Calculations on Ru2MoTi3 (P4/mmm, tetragonal) with WC yield a density of states within about 0.2 eV of the Fermi level of 0.696 states/eV per atom.
Calculations on Bi2Ba3 (P-3m1, trigonal) with PBEsol+D3(BJ) yield a volume of 42.4 Å³/atom.
With DFT (LDA), we obtain for Ru4VSc3 (P4/mmm, tetragonal) a volume of 14.8 Å³/atom.
Calculations on KLiTe (P4/nmm) with optB88-vdW yield a mean electron mass of 0.25 m_e.